Calculated properties

amorphous In-Ga oxide (In:Ga = 2:1), In atom (bonded to 5 O and 1 H; to 5 O without the defect; 1.88 Å from the defect) at interstitial H (charge -1; as H on metal; nearest metals Ga at 1.8 Å, In at 1.9 Å, Ga at 2.5 Å, Ga at 2.9 Å and Ga at 3.1 Å) by DFT-r2SCAN (remark: not checked against measurements; a learned potential made the glass; usually not the lowest form at this charge; without the cell's charged background, about 0.2 eV higher per unit of positive charge; with the core hole its sign may differ) → initial-state In 1s binding-energy shift (relative to its element's mean in the defect-free film) 0.25 eV, initial-state In 1s binding-energy shift (relative to the same atom without the defect) -0.33 eV
amorphous 3:2:1 indium-gallium-zinc oxide, In atom (bonded to 5 O; 3.02 Å from the defect) at interstitial H (charge +1; as a hydroxyl; nearest metals Ga at 2.2 Å, Ga at 2.4 Å, Zn at 2.5 Å, In at 3.0 Å and In at 3.0 Å) by DFT-r2SCAN (remark: not checked against measurements; a learned potential made the glass; without the cell's charged background, about 0.2 eV higher per unit of positive charge; with the core hole its sign may differ) → initial-state In 1s binding-energy shift (relative to its element's mean in the defect-free film) 0.26 eV, initial-state In 1s binding-energy shift (relative to the same atom without the defect) 0.12 eV
amorphous indium zinc oxide with an atomic In:Zn ratio of 5:1, In atom (bonded to 6 O; 2.70 Å from the defect) at an O vacancy (charge +2; the missing O was bonded to 3 In; nearest metals In at 2.2 Å, In at 2.4 Å, In at 2.7 Å, Zn at 2.9 Å and In at 3.4 Å) by DFT-r2SCAN (remark: not checked against measurements; a learned potential made the glass; without the cell's charged background, about 0.2 eV higher per unit of positive charge; with the core hole its sign may differ) → initial-state In 1s binding-energy shift (relative to its element's mean in the defect-free film) 0.50 eV, initial-state In 1s binding-energy shift (relative to the same atom without the defect) 0.54 eV
amorphous indium zinc oxide with an atomic In:Zn ratio of 1:1, In atom (bonded to 6 O; 3.96 Å from the defect) at interstitial H (charge +1; as a hydroxyl; nearest metals In at 2.6 Å, In at 2.6 Å, In at 2.8 Å, Zn at 2.9 Å and Zn at 3.1 Å) by DFT-r2SCAN (remark: not checked against measurements; a learned potential made the glass; without the cell's charged background, about 0.2 eV higher per unit of positive charge; with the core hole its sign may differ) → initial-state In 1s binding-energy shift (relative to its element's mean in the defect-free film) 0.58 eV, initial-state In 1s binding-energy shift (relative to the same atom without the defect) 0.09 eV